Simulation summary

compound	system	method	tilt of the oscillation direction away from the c-axis for the other Si atom of the defect complex [degrees]
α-quartz GeO<sub>2</sub>	defect pair of a Si atom occupying a Ge lattice site and a Si atom occupying a Ge lattice site, charge 0, C1 symmetry, local vibrational mode: the 10th highest of 16, in a phonon gap	DFT (r2SCAN)	61